zinc-blende Ge0.5Si0.5 [F-43m, no. 216], P_i, ordered approximant, net defect charge +1 e by r²SCAN (remark: rough, as an atom is too loosely held to be harmonic) → stretching force constant between phosphorus and each of its 3 nearest silicon atoms 4.1 eV/Å², stretching force constant between phosphorus and each of its 3 nearest germanium atoms 3.7 eV/Å²